Calculated properties

Formula & Space group & Method & Result \\
\hline
CdCl2-type NiO$_{2}$ & - & r2SCAN+rVV10, averaged at 300 K & average hole effective mass 3.537 m_e \\
columbite-type SnO$_{2}$ & - & r2SCAN, averaged at 300 K & average hole effective mass 4.25 m_e \\
KSbO$_{2}$ & C2/c, monoclinic & r2SCAN, averaged at 300 K & average hole effective mass 2.15 m_e \\
Ba$_{2}$InSbSe$_{5}$ & Cmc2$_{1}$, orthorhombic & r2SCAN+rVV10, averaged at 300 K & average hole effective mass 0.68 m_e \\
Rb$_{3}$Au$_{3}$Sb$_{2}$ & R$\bar{3}$m, rhombohedral & r2SCAN+rVV10, averaged at 300 K & average hole effective mass 0.55 m_e \\
Zr$_{2}$TiBr$_{6}$ & Cm, monoclinic & r2SCAN, averaged at 300 K & average hole effective mass 0.79 m_e \\
petedunnite (CaZnSi$_{2}$O$_{6}$) & C2/c, monoclinic & r2SCAN, averaged at 300 K & average hole effective mass 3.58 m_e \\
GaAlSe$_{3}$ & Cmc2$_{1}$, orthorhombic & a calculation of effective masses (r2SCAN on HSE06+D3's structure, without spin-orbit coupling) & average hole effective mass 0.92 m_e; conduction-band density of states effective mass 0.75 m_e; lightest principal electron mass 0.28 m_e; electron effective mass in the heaviest direction 1.24 m_e; vertical energy gap from the conduction band edge to the next band up 0.72 eV; hole DOS mass 1.55 m_e \\
Ca$_{3}$GeSe$_{2}$S$_{2}$ & Cm, monoclinic & r2SCAN, without spin-orbit coupling, averaged at 300 K & average hole effective mass 0.25 m_e \\
Tl$_{3}$SbO$_{4}$ & P6$_{3}$, hexagonal & r2SCAN, averaged at 300 K & average hole effective mass 2.78 m_e \\
LiBiS$_{2}$ & P4/nmm, tetragonal & r2SCAN+rVV10, averaged at 300 K & average hole effective mass 0.26 m_e \\
YInS$_{3}$ & R3m, rhombohedral & r2SCAN+rVV10, averaged at 300 K & average hole effective mass 1.49 m_e \\
1T-HfSe$_{2}$ & - & r2SCAN+D4, averaged at 300 K & average hole effective mass 0.40 m_e \\
CsSnBr$_{2}$Cl & Pmc2$_{1}$, orthorhombic & r2SCAN+rVV10, averaged at 300 K & average hole effective mass 0.15 m_e \\
Cs$_{4}$ZnSbCl$_{3}$ & Pmn2$_{1}$, orthorhombic & a calculation of effective masses (r2SCAN on HSE06's structure, without spin-orbit coupling) & average hole effective mass 0.30 m_e; conduction-band density of states effective mass 0.33 m_e; lightest principal electron mass 0.14 m_e; electron effective mass in the heaviest direction 1.38 m_e; vertical energy gap from the conduction band edge to the next band up 0.37 eV; hole DOS mass 0.64 m_e \\
PdIBr & I4$_{1}$, tetragonal & r2SCAN+rVV10, averaged at 300 K & average hole effective mass 2.86 m_e \\